crystal & symmetry & theory & result \\
\hline
HfTa2Ru3 & Cmmm & r²SCAN & mean Bader charge (Hf) 1.58 e; mean Bader charge (Ta) 1.17 e; mean Bader charge (Ru) -1.31 e \\
BaIrCu2 & R-3m & r²SCAN & mean Bader charge (Ba) 1.27 e; mean Bader charge (Ir) -1.05 e; mean Bader charge (Cu) -0.11 e \\
BaCaCoF6 & P-31c & r2SCAN+U & mean Bader charge (Ba) 1.76 e; mean Bader charge (Ca) 1.67 e; mean Bader charge (Co) 1.54 e; mean Bader charge (F) -0.83 e \\
SrPdAl3 & Pnma & r²SCAN & mean Bader charge (Sr) 1.25 e; mean Bader charge (Pd) -3.32 e; mean Bader charge (Al) 0.69 e \\
CuMnCl5 & C2/c & r2SCAN+U+rVV10 & mean Bader charge (Cu) 1.00 e; mean Bader charge (Mn) 1.60 e; mean Bader charge (Cl) -0.52 e \\
C22H15NOS & P-1 & r2SCAN+rVV10 & mean Bader charge (C) 0.06 e; mean Bader charge (H) 0.06 e; mean Bader charge (O) -1.16 e; mean Bader charge (N) -1.23 e; mean Bader charge (S) 0.26 e \\
Y3PdAu2In3 & P-62m & r²SCAN & mean Bader charge (Y) 1.73 e; mean Bader charge (Pd) -1.21 e; mean Bader charge (Au) -1.80 e; mean Bader charge (In) -0.13 e \\
Na2RaSnS4 & I-42m & r2SCAN+rVV10 & mean Bader charge (Na) 0.85 e; mean Bader charge (Ra) 1.55 e; mean Bader charge (Sn) 1.60 e; mean Bader charge (S) -1.21 e \\
CaMg2FeH8 & P-3m1 & r²SCAN & mean Bader charge (Ca) 1.54 e; mean Bader charge (Mg) 1.68 e; mean Bader charge (Fe) 0.09 e; mean Bader charge (H) -0.62 e \\
Zr4NiPt & I422 & r²SCAN & mean Bader charge (Zr) 0.85 e; mean Bader charge (Ni) -1.23 e; mean Bader charge (Pt) -2.16 e \\
Pd8AgBi2 & Immm & r²SCAN & mean Bader charge (Pd) -0.18 e; mean Bader charge (Ag) 0.12 e; mean Bader charge (Bi) 0.65 e \\
Ba5Ga5Si & P-6m2 & r²SCAN & mean Bader charge (Ba) 1.09 e; mean Bader charge (Ga) -0.66 e; mean Bader charge (Si) -2.17 e \\
Ag3AlTe3 & P2_1/c & r2SCAN+rVV10 & mean Bader charge (Ag) 0.18 e; mean Bader charge (Al) 1.98 e; mean Bader charge (Te) -0.84 e \\
CsS2IO8 & C2/m & r²SCAN & mean Bader charge (Cs) 0.94 e; mean Bader charge (S) 4.00 e; mean Bader charge (I) 1.74 e; mean Bader charge (O) -1.33 e \\
Zr3TiSb4 & R3 & r²SCAN & mean Bader charge (Zr) 1.25 e; mean Bader charge (Ti) 1.12 e; mean Bader charge (Sb) -1.22 e \\
Pd2TiIn & P6_3/mmc & r²SCAN & mean Bader charge (Pd) -0.93 e; mean Bader charge (Ti) 1.48 e; mean Bader charge (In) 0.39 e \\
HfTi3In3 & P63/m & r²SCAN & mean Bader charge (Hf) 0.85 e; mean Bader charge (Ti) 0.59 e; mean Bader charge (In) -0.88 e \\
Ti3Au2Ga3 & Immm & r²SCAN & mean Bader charge (Ti) 1.11 e; mean Bader charge (Au) -0.78 e; mean Bader charge (Ga) -0.58 e \\
NbNi & R-3m & r²SCAN & mean Bader charge (Nb) 0.67 e; mean Bader charge (Ni) -0.67 e \\
C14H16N6O2 & Cc & r2SCAN+rVV10 & mean Bader charge (C) 0.37 e; mean Bader charge (H) 0.13 e; mean Bader charge (O) -0.98 e; mean Bader charge (N) -0.87 e \\
Y5RuAu4 & P4/mmm & r²SCAN & mean Bader charge (Y) 1.69 e; mean Bader charge (Ru) -1.75 e; mean Bader charge (Au) -1.67 e \\
Ag4BeCl6 & Cc & r2SCAN+rVV10 & mean Bader charge (Ag) 0.58 e; mean Bader charge (Be) 1.72 e; mean Bader charge (Cl) -0.67 e \\
Li6PaO6 & R-3m & r²SCAN & mean Bader charge (Li) 0.89 e; mean Bader charge (Pa) 2.91 e; mean Bader charge (O) -1.37 e \\
NiSnO3 & R3c & r2SCAN+U & mean Bader charge (Ni) 1.32 e; mean Bader charge (Sn) 2.56 e; mean Bader charge (O) -1.29 e \\
Cu3SiS4 & Pmn2_1 & r²SCAN & mean Bader charge (Cu) 0.60 e; mean Bader charge (Si) 2.61 e; mean Bader charge (S) -1.10 e \\
CaLa5Zn6 & Cmmm & r²SCAN & mean Bader charge (Ca) 1.29 e; mean Bader charge (La) 1.13 e; mean Bader charge (Zn) -1.15 e \\
AgBiSBr2 & Cmcm & r2SCAN+rVV10 & mean Bader charge (Ag) 0.50 e; mean Bader charge (Bi) 1.41 e; mean Bader charge (S) -0.78 e; mean Bader charge (Br) -0.57 e \\
LaSn2Te4 & Cmcm & r2SCAN+rVV10 & mean Bader charge (La) 1.70 e; mean Bader charge (Sn) 0.77 e; mean Bader charge (Te) -0.81 e \\
ErNi2P2 & I4/mmm & r²SCAN & mean Bader charge (Er) 1.67 e; mean Bader charge (Ni) -0.05 e; mean Bader charge (P) -0.78 e \\
Lu3Au3Sb4 & I-43d & r²SCAN & mean Bader charge (Lu) 1.77 e; mean Bader charge (Au) -1.25 e; mean Bader charge (Sb) -0.39 e \\
Sc2Mn4Co3C3 & C2/c & r²SCAN & mean Bader charge (Sc) 1.64 e; mean Bader charge (Mn) 0.71 e; mean Bader charge (Co) -0.57 e; mean Bader charge (C) -1.48 e \\
RbNiNpS3 & P2_1/m & r2SCAN+rVV10 & mean Bader charge (Rb) 0.82 e; mean Bader charge (Ni) 0.53 e; mean Bader charge (Np) 1.95 e; mean Bader charge (S) -1.10 e \\